Computed values

β-carborundum, Ni incorporated on the Si sublattice (NiSi), in the q = +2 charge state by hybrid DFT (HSE06) (remark: from a small supercell, whose images affect the defect strongly) => separation between the nickel atom and each of its 4 nearest carbon atoms 1.90 Å, force constant k of the Ni–C stretch (4 nearest C atoms) 6.3 eV/Å²